According to DFT-PBE, Pd2Ni5IrSi8 (Cm) (remark: doubtful: it includes the strain energy of another functional's geometry) has an energy of mixing from PdNi3Si4 and PdIr3Si4 in the Pm structure of -2.02 meV/atom.